[transition-state theory on optB88-vdW//r2SCAN+rVV10 (no better than guessing on published processes)] adsorbate-free Mo(110) against non-crystalline Si₃N₄ with 4.3 NH₂ and 4.3 NH per square nanometre, initial uptake of MoCl5 after the inhibitor HCOOH (100 Pa; a layer with a one-molecule gap in each cell wherever it stays), precursor partial pressure 10 Pa (remark: r2SCAN+rVV10 missed its lab check on sticking probabilities; first steps on ideal surfaces, not a film's selectivity; one patch of a glass that a learned potential made; the slab has a lower form; this approach missed its lab check on selectivity; uptake on Si3N4 may be too low): log10[uptake rate on Mo(110) / uptake rate on Si₃N₄] at 250 °C = 4.0